DFT results

According to r²SCAN, Fe6CoSi (space group R-3m) has a shear elastic modulus of 91 GPa and a Young's modulus of elasticity of 235 GPa.
At the r²SCAN level, ZrTi2Ga4 (space group I4/mmm) shows a shear elastic modulus of 76 GPa and a Young's modulus of elasticity of 189 GPa.